## V + Pt system (two neutral atoms in free space), spin-polarized (unrestricted), lowest state found
scalar-relativistic r²SCAN results
net number of unpaired electrons at 0.3 Å: 3
net number of unpaired electrons at 0.35 Å: 3
net number of unpaired electrons at 0.4 Å: 1
net number of unpaired electrons at 0.45 Å: 1
net number of unpaired electrons at 0.5 Å: 3
net number of unpaired electrons at 0.6 Å: 5

## an isolated pair of neutral Bi atoms, lowest electronic state found, spin-unrestricted
scalar-relativistic r²SCAN results
net number of unpaired electrons at 0.45 Å: 0.00
net number of unpaired electrons at 0.5 Å: 4
net number of unpaired electrons at 0.6 Å: 0.00
net number of unpaired electrons at 0.8 Å: 4
net number of unpaired electrons at 1 Å: 0.00
net number of unpaired electrons at 1.1 Å: 0.00